Calculated properties

Crystal  Space group  Case  Method  Remark  E$_{form}$ [eV/atom]
Cd1 Pb1 S1 Se1  I$\bar{4}$m2  -  PBE  doubtful: it includes the strain energy of another functional's geometry  -0.51
ordered AlTe$_{0.25}$Se$_{0.25}$S$_{0.5}$  -  2D sheet  PBEsol+D3(BJ)  doubtful: it includes the strain energy of another functional's geometry  -0.55